Simulation summary

Q: What does DFT-PBEsol give for Al2 Ga1 In1 Sb4 (Pm)?
A: The average distance from Sb to its 4 nearest neighbors is 2.703 Å.

Q: What does DFT-PBEsol give for Ge1 Ni1 Pt1 Si1 (100) (Pmn21) (film thickness 3.5 Å)?
A: The mean density of states in a window of roughly ±0.2 eV centred on E_F is 0.633 states/eV per atom.

Q: What does DFT (LDA) give for a neutral Li interstitial defect in hafnium ditelluride (P-3m1) ((0001) biaxial strain ε = +1.2%, 27-atom cell, Te-rich limit) (remark: doubtful: it includes the strain energy of another functional's geometry)?
A: The E_form is -1.43 eV.

Q: What does r²SCAN+rVV10 give for a neutral Se-site vacancy (next to 3 W) in ordered W0.5Mo0.5Se2 (P-6m2) (referenced to the elemental phases, 24 atoms per supercell, biaxial ε_∥ = +0.75% in (0001)) (remark: doubtful: it includes the strain energy of another functional's geometry)?
A: The E_form is 3.24 eV.

Task: estimate the DFT-PBE result for diiron boride (101) (I4/mcm) (film thickness 6.4 Å).
Answer: mean density of states in a window of roughly ±0.2 eV centred on E_F 0.712 states/eV per atom, spin polarization P close to the Fermi level -28.84 % and largest local spin magnetic moment μ_spin 2.735 Bohr magnetons

Task: estimate the DFT-PBE result for Al2 B3 In1 N6 (Cm) (remark: doubtful: it includes the strain energy of another functional's geometry).
Answer: enthalpy of mixing ΔH_mix from the Cm end members AlBN2 and InBN2 5.982 meV/atom

Task: estimate the DFT-PBEsol result for a neutral C-site vacancy (next to 1 Hf, 2 Mo and 3 Ti) in C4 Hf1 Mo1 Ti2 (P2/m) (supercell of 32 atoms).
Answer: mean density of states in a window of roughly ±0.4 eV centred on E_F 0.315 states/eV per atom

Q: What does DFT-PBE give for In2SbAs (P-4m2)?
A: The atomic volume is 33.0 A^3/atom.

Q: What does PBE+D3(BJ) give for S at the Te position (site 3 of 3) in Bi1 Sb3 Se3 Te3 (Cm) (1/9 substitution)?
A: The ΔE_sub is -0.21 eV.

Q: What does PET-OMAD-S (machine-learned potential) give for As1 W1 (110) (I41md) (film thickness 5.9 Å)?
A: The surface formation energy is 1.42 J/m².

Task: estimate the DFT-HSE06 result for the (110) surface of chalcopyrite CuInS2 (I-42d) (9.9 Å film).
Answer: calculated energy band gap 1.61 eV
Experimentally, bulk CuInS2 (I-42d) has a band gap of 1.53 eV (bulk).

Q: What does DFT-r2SCAN give for neutral Ti on the Al site (site 2 of 2) in Al2 Nb1 Ru4 Ti1 (P4/mmm) (supercell of 32 atoms)?
A: The mean density of states in a window of roughly ±0.4 eV centred on E_F is 0.494 states/eV per atom.

Q: What does PET-MAD-S 1.6 (machine-learned potential) give for the (11-20) surface of HfSiC2 (R3m) (8.2 Å film)?
A: The surface formation energy is 1.61 J/m².

Q: What does MACE-MPA-0 (machine-learned potential) give for Cd1 Cl1 H1 O1 (11-20) (P63mc) (film thickness 3.7 Å) (remark: doubtful)?
A: The surface formation energy is 0.22 J/m².

Q: What does DFT-PBE give for a neutral W vacancy in TaW2 (Fmmm) (under -1.2% of biaxial strain in the (001) plane ({110} on the underlying cubic axes), 36-atom cell, Ta-rich)?
A: The E_form is 4.01 eV.

Task: estimate the DFT-PBE result for a neutral Al-site vacancy in Al2 Ir1 Pt1 (P4/mmm) (32-atom supercell, referenced to the pure elements).
Answer: E_form 1.76 eV